DFT results

DFT (r2SCAN) predicts that an O atom (bonded to 1 In and 2 Zn at 1.89 to 2.11 Å) in a-InGaZnO₄ (melt-quench model no. 4, without defects) (remark: such values missed their lab check; a learned potential made the glass) has a ¹⁷O quadrupolar coupling constant C_Q of 4.80 MHz and an EFG asymmetry parameter η of 0.32.